Calculated properties

Formula	Symmetry	System	Theory	Remark	E_f [eV]
Sr3Pd4Sn7	P-1	neutral Sn vacancy (12-fold site), 28-atom cell, from the pure elements	r2SCAN meta-GGA	-	0.9
Y2AgGe2	P4/mbm	neutral Ag-on-Y antisite, 30-atom cell, from the pure elements	r2SCAN meta-GGA	doubtful	3.2
La2Pt4CuSi3	C222	neutral La vacancy, 40-atom cell, from the pure elements	MACE-MPA-0 (machine-learned potential)	doubtful	4.2
double perovskite Ba2LuSbO6	-	neutral Sb vacancy (VSb), 40-atom supercell, elemental reference states	r2SCAN meta-GGA	-	13.9
CsLa2CuSe4	#63	neutral Cs vacancy (VCs), 32-atom supercell, elemental reference states	HSE06 hybrid DFT	doubtful: it includes the strain energy of another functional's geometry	3.7
Sc2In3Ga3N8	#8	neutral N vacancy (VN) (site 8 of 8), 32-atom supercell, elemental reference states	DFT (PBEsol)	-	2.5
Sc4AsSb2Bi	#10	neutral Bi-on-As antisite (BiAs), 32-atom supercell, elemental reference states	DFT (PBEsol)	-	1.2
ScRhPt2	#123	neutral Sc vacancy (VSc), 32-atom supercell, elemental reference states	SOGGA11	-	5.1